Computed values

LiSc$_{16}$Co$_{24}$Ir$_{7}$ (No. 12) by r²SCAN → shear modulus G 55 GPa, Young's modulus of elasticity 147 GPa
Ti$_{7}$Bi (No. 139) by r²SCAN+rVV10 → shear modulus G 43 GPa, Young's modulus of elasticity 115 GPa
KCaAs (No. 129) by r²SCAN → shear modulus G 12 GPa, Young's modulus of elasticity 30 GPa
Sr3Pd3In (Cmcm) by r²SCAN → shear modulus G 20 GPa, Young's modulus of elasticity 52 GPa